First-principles data

| Formula | Symmetry | Case | Functional | Lowest zone-center optical phonon frequency (negative if imaginary) [1/cm] |
|---|---|---|---|---|
| Sc2BC2 | I4/mmm, tetragonal | under biaxial strain of -0.75% in the (001) plane | GGA-PBEsol | 213.9 |